Computed values

## the reaction CH3C* → CH3* + C* on N/Ti-terminated TiN(100)
rev-vdW-DF2 results
remark: this method missed its lab check
forward barrier E_a,fwd, referenced to the adsorbed reactant: 1.63 eV

## reaction Mo((CH3)3CN)2(N(CH3)2)2* → Mo((CH3)3CN)2(CH3NCH2)(N(CH3)2)* + H* on Mo(110) precovered with 9.1 H per nm², periodic surface cell of 1.75 square nanometres
r2SCAN+rVV10//rev-vdW-DF2 results
remark: the same calculation in rev-vdW-DF2 missed its lab check on clean surfaces' barriers
forward barrier E_a,fwd, referenced to the adsorbed reactant: 0.43 eV
apparent activation barrier, referenced to the gas-phase reactant: -4.37 eV
coverage-induced shift of the transition-state energy from its clean-surface value, both relative to the gas phase: 0.45 eV

## reaction AlH(dmap)* → AlH* + dmap* on Al-terminated θ-CuAl2(001), dmap: 1-dimethylamino-2-propoxide
rev-vdW-DF2 results
remark: this method missed its lab check; DFT didn't follow the whole path
forward barrier E_a,fwd, referenced to the adsorbed reactant: 1.18 eV

## the reaction CH2CNC* → CH2C* + CN* on Ni(111)
RPBE//rev-vdW-DF2 results
forward barrier E_a,fwd, referenced to the adsorbed reactant: 0.40 eV